Calculations on a (100)-oriented Sr<sub>2</sub>NF surface (Fd-3m) (Sr-terminated, with NF beneath) with r2SCAN yield an empty surface states below conduction bottom of 0.43 eV and a tensile surface stress averaged over directions of 1.0 N/m. With r2SCAN, we obtain for a (110)-oriented Ru<sub>3</sub>Sr<sub>2</sub>O<sub>8</sub> surface (C2/m) (O-terminated, with O and Sr beneath) an empty surface states below conduction bottom of 0.17 eV and a tensile surface stress averaged over directions of 1.4 N/m. With r2SCAN, we obtain for the (001) surface of SrP7 (P21/c) (ending in P over Sr) an empty surface states below conduction bottom of 0.56 eV and a tensile surface stress averaged over directions of 0.3 N/m. With r2SCAN+rVV10, we obtain for a (010)-oriented ZnSr<sub>2</sub>AsP surface (Cmc2<sub>1</sub>) (Sr-terminated, with P beneath) an empty surface states below conduction bottom of 0.20 eV and a tensile surface stress averaged over directions of 0.0 N/m. Calculations on a (001)-oriented SnSr<sub>2</sub> surface (Pnma) (Sr-terminated, with Sn beneath) with r2SCAN yield an empty surface states below conduction bottom of 0.19 eV and a tensile surface stress averaged over directions of -0.2 N/m. Calculations on the (11-20) surface of CuCrS2 (R3m) (ending in CuCrS2 over CuCrS2) with r2SCAN yield an empty surface states below conduction bottom of 0.31 eV and a tensile surface stress averaged over directions of 0.2 N/m. Calculations on the (110) surface of Mg4VO5 (I4/m) (ending in half a plane of VO over MgO) with r2SCAN+U yield an empty surface states below conduction bottom of 1.76 eV and a tensile surface stress averaged over directions of 1.7 N/m. Calculations on a (100)-oriented Sc<sub>4</sub>O<sub>4</sub>S<sub>3</sub> surface (Amm2) (terminated by a half-occupied layer of ScOS, with ScO beneath) with r2SCAN yield an empty surface states below conduction bottom of 0.27 eV and a tensile surface stress averaged over directions of 0.9 N/m. Calculations on a (100)-oriented luzonite-type Ga<sub>3</sub>InP<sub>4</sub> surface (terminated by a half-occupied layer of Ga, with 2 P beneath) with r2SCAN yield an empty surface states below conduction bottom of 0.23 eV and a tensile surface stress averaged over directions of -0.2 N/m. With r2SCAN, we obtain for a (0001)-oriented LaF<sub>3</sub> surface (P6<sub>3</sub>/mmc) (F-terminated, with LaF beneath) an empty surface states below conduction bottom of 0.16 eV and a tensile surface stress averaged over directions of 1.9 N/m. With r2SCAN+rVV10, we obtain for the (101) surface of MgInBr3 (Pnma) (ending in In over Br, In, 2 Br and Mg) an empty surface states below conduction bottom of 0.33 eV and a tensile surface stress averaged over directions of 0.2 N/m. Calculations on a (001)-oriented SnGa<sub>2</sub>Te surface (I-42d) (terminated by a half-occupied layer of Ga, with SnTe beneath) with r2SCAN+rVV10 yield an empty surface states below conduction bottom of 0.13 eV and a tensile surface stress averaged over directions of 0.4 N/m. With r2SCAN, we obtain for a (010)-oriented Al<sub>2</sub>InP<sub>3</sub> surface (Cc) (InAlP-terminated, with P beneath) an empty surface states below conduction bottom of 0.33 eV and a tensile surface stress averaged over directions of 0.4 N/m. With r2SCAN, we obtain for the (001) surface of AlTa2O6 (P42/mnm) (ending in half a plane of AlO2 over TaO2) an empty surface states below conduction bottom of 0.21 eV and a tensile surface stress averaged over directions of -0.4 N/m. Calculations on a (101)-oriented C<sub>6</sub>H<sub>12</sub>N<sub>2</sub>NiO<sub>6</sub> surface (P2<sub>1</sub>) (terminated by H (out of CH), with OH<sub>3</sub> (out of CONH<sub>3</sub>), H, a half-occupied layer of H, H, CN (out of CONH<sub>3</sub>), CN, CH, 2 H, C (out of CH) and Ni beneath) with r2SCAN+U+rVV10 yield an empty surface states below conduction bottom of 0.40 eV and a tensile surface stress averaged over directions of 0.0 N/m. With r2SCAN, we obtain for a (01-11)-oriented GaInCu<sub>2</sub>O<sub>4</sub> surface (P-3m1) (terminated by a half-occupied layer of Ga, with O beneath) an empty surface states below conduction bottom of 0.30 eV and a tensile surface stress averaged over directions of 0.0 N/m.